{"compound": "hydroxylated m-ZrO2(-111) at a bridging OH coverage of 4.5 nm⁻²", "system": "surface Zr atom (bonded to 6 O, and to N of the adsorbate; 1.5 Å below the adsorbate-free surface's top heavy atom) beside intact adsorbed trisilylamine, surface coverage 0.75 nm⁻²", "method": "HSE06 ΔSCF on r²SCAN+rVV10 geometries", "remark": "its lab check passed, but had no case like this; less sure for a transition metal in a compound", "XPS chemical shift of Zr 3d5/2 from the substrate component [eV]": -0.01}